At the r2SCAN on HSE06 geometries level, an In substitutional on Hf (InHf) in monoclinic HfO₂ (charge 0, spin 1/2, about C1 symmetry, nucleus: O with 3 Hf at 2.09 to 2.15 Å and 1 O at 2.33 Å, 2.33 Å from the atom with the most spin) (remark: a lower, rearranged state exists) shows an e²qQ/h for ¹⁷O of -4.69 MHz and a spin density integrated over the atom's Voronoi cell of 0.306 electrons.
According to RPBE//r2SCAN+rVV10, the removal of one surface atom as ZrCl4(g) on initially bare m-ZrO₂(-111) after adsorption of 3.0 HCl/nm² (1.33 nm² cell) (remark: not checked against measurements; an upper bound) has a lowest removal energy found among the sites, with any ligands supplied by the surface of 2.01 eV.
According to transition-state theory on r2SCAN+rVV10, an isolated Au adatom on single-layer MoS₂ (remark: this method missed its lab check on barriers; the prefactor is assumed, and may be tenfold off) has a single-path hopping rate in the most favourable direction at 25 °C of 3e+11 s⁻¹.
At the DFT-PBEsol level, the band of the Si-O stretch of O bonded to Mo and Si (mixed with the Mo-O stretch of O bonded to Mo and Si; motion of the slab's own bonds; one mode per cell) at the reacting site after the step O-H* + MoOCl4 → O-MoOCl3* + HCl on α-cristobalite SiO₂(101) slab bearing 4.9 single silanols (≡Si-OH) per square nanometer of surface (1.6 nm² cell) (remark: not checked against measurements; the product may have lower forms) shows an IIR per cell (E ⊥ surface) of 440 km/mol.
At the ωB97M-V//ωB97X-D3(BJ) level, the gas-phase dissociative ionization e⁻ + Te(iPr)F → Te(iPr)⁺ + F + 2 e⁻ (remark: not checked against measurements) shows a 0 K thermochemical threshold energy of 11.68 eV.
At the PBE0-D3(BJ)//ωB97X-D3(BJ) level, the electron-induced ion-pair dissociation of gaseous CoCl₂(AsH₃) into AsH₃⁺ and CoCl₂⁻ (remark: not checked against measurements) shows a 0 K thermochemical threshold energy of 7.87 eV.
According to PBE0-D3(BJ)/SMD//B3LYP-D4, the aqueous cleavage of the Si-N bond of Si(NH2)3-N(SiH3)2 (a cluster model of silicon nitride) by HF2⁻ with NH4⁺ (3 further explicit waters, etchant at 1 mol/L, its parts already together, associative path) (remark: this method missed its lab check) has a G(INT3, adduct) − G(separated reactants) at 25 °C of -49.0 kJ/mol, a ΔG‡ of TS4 measured from the separated reactants at 25 °C (Si–N scission and H transfer) of 29.0 kJ/mol and a product-complex free energy at 25 °C, referenced to the free reactants of -67.1 kJ/mol.
At the transition-state theory on ωB97M-V//r2SCAN+rVV10 with a CCSD(T) cluster correction level, the reaction H(g) + NH2* → NH* + H2(g) (abstraction by a radical) at a surface Si atom on otherwise H-terminated 4H-SiC(11-20) (a neighbouring C bears H, 1.07 nm² cell) (remark: r2SCAN+rVV10 missed its lab check on barriers) shows a log10 of the reaction rate per free site in s⁻¹ from the gas at 1 Torr and 1100 °C of 2.7, a log10 of the reaction rate per free site in s⁻¹ from the gas at 1 Torr and 1350 °C of 3.1 and a log10 of the reaction rate per free site in s⁻¹ from the gas at 1 Torr and 1600 °C of 3.4.
According to DD-PBE0, self-trapped holes (a peroxide at charge +2) in amorphous In-Ga-Zn oxide (In:Ga:Zn = 3:2:1) (mean over sites at the top of the valence band) (remark: a learned potential made the glass; not checked against measurements, and a related check on crystals missed) has a (+2/0) level's depth below the conduction band minimum of 1.92 eV and a (+2/0) level relative to the valence band maximum of 1.38 eV.
At the LAK on r2SCAN geometries level, 4H-SiC:As (P63mc, [As] = 1.3×10²¹ cm⁻³, 2.78% of Si sites) (periodic array of neutral dopants, site beside 4 C (quasi-cubic), at the undoped r2SCAN lattice, site symmetry 3m, no spin-orbit coupling) (remark: not checked against measurements; another form is close in energy, and other methods may prefer it) shows a rigid-band Fermi level above the CBM of the pristine host at the same electron density of 0.370 eV and a rigid-band density of states at the Fermi level of the undoped host at the same electron concentration of 7.9e+21 per eV per cm³.
According to ωB97M-V//ωB97X-D3(BJ), the dissociation of gaseous CClI⁺ into CCl and I⁺ (remark: not checked against measurements) has a dissociation energy D_0 of 3.56 eV.
At the LC-ωPBE-D3(BJ)/SMD//B3LYP-D4 with no outer waters level, the aqueous half-reaction [MoOCl(OH)3(H2O)]⁻ + H⁺ + e⁻ ⇌ [MoCl(OH)4(H2O)]⁻ (remark: the same calculation in ωB97M-V/SMD missed its lab check; the method's mean absolute error on like measurements is 0.44 V) shows an E° vs SHE of -0.23 V.
According to ωB97M-V/SMD//B3LYP-D4, the aqueous cleavage of the Si-N bond of Si(NH2)2F-NHSiH3 (a cluster model of silicon nitride) by acetic acid (3 further explicit waters, etchant at 1 mol/L, associative path) (remark: this method missed its lab check; probably overstates the barrier, as another protonated group would leave first; ωB97M-V's Si-N barriers are far below those from measured etch rates) has a Gibbs free energy of activation ΔG‡ at 25 °C for the greatest climb from the reactants or any previously reached minimum of 45.6 kJ/mol and a log10(k_Eyring/s⁻¹) per bond at 25 °C with 1 mol/L etchant of 4.8.
According to r2SCAN+rVV10, polar orthorhombic (Pca21) Hf0.5Zr0.5O2 with Al on 6.25% of the cation sites and W on 3.12% of the cation sites (stress-free, one quasi-random Zr15Hf14Al2WO64 cell) (remark: not checked against measurements; uncertain, as one strain is very soft) has an isotropic aggregate bulk modulus, (KV + KR)/2 of 191 GPa and a shear modulus (Voigt–Reuss–Hill average) of 103 GPa.
At the rev-vdW-DF2 level, the CCHCHC–TiSi₂(131) adsorption system (Strukturbericht C54 substrate, Si/Ti termination, Miller indices in the a < b < c setting) (remark: this method missed its lab check) shows a formation energy referenced to gas-phase CH₄ and H₂ of 4.26 eV.
At the transition-state theory on rev-vdW-DF2//r2SCAN+rVV10 level, the reaction Mo(NtBu)2(NMe2)2 → Mo(NtBu)(NMe2)2* + NtBu* (Mo(NtBu)2(NMe2)2 = bis(tert-butylimido)bis(dimethylamido)molybdenum) at a full inhibitor layer of acetylacetone (enol) (bound by Hacac → C5H7O2* + ½ H2; 3.3 per nm²), less one molecule per cell, on clean (110) facet of Mo (1.54 nm² cell, gas at 10 Pa) (remark: not checked against measurements; from a constrained structure, not a true saddle; its electronic state is in doubt; the final products' energy is unknown; with estimated vibrations) shows a log10(r_net / s⁻¹) per site at 150 °C, competing reactions neglected of -54.2, a log10(r_net / s⁻¹) per site at 250 °C, competing reactions neglected of -45.1 and a log10(r_net / s⁻¹) per site at 350 °C, competing reactions neglected of -38.9.